When hexagonal GeTe (P63mc) is calculated with optB86b-vdW, the net magnetic moment μ is 0.00 μB/atom.
When cristobalite-type BO4P is calculated with r2SCAN+rVV10, the net magnetic moment μ is 0.00 μB/atom.
We ran r2SCAN meta-GGA on Ca8SnO6 (Cmmm) and found that its net magnetic moment μ is 0.00 μB/atom.
We ran r2SCAN+rVV10 on monoclinic CLiSeY (P21/c) and found that its net magnetic moment μ is 0.00 μB/atom.
We ran r2SCAN+rVV10 on orthorhombic F4MgNa2 (Pbam) and found that its net magnetic moment μ is 0.00 μB/atom.
When cubic Al2PdRh (Fm-3m) is calculated with r2SCAN meta-GGA, the net magnetic moment μ is 0.00 μB/atom.
We ran DFT (PBEsol) on ZrAu2 (I4/mmm) and found that its net magnetic moment μ is 0.00 μB/atom.
When trigonal Br4CMgY2 (P-3m1) is calculated with r2SCAN+rVV10, the net magnetic moment μ is 0.00 μB/atom.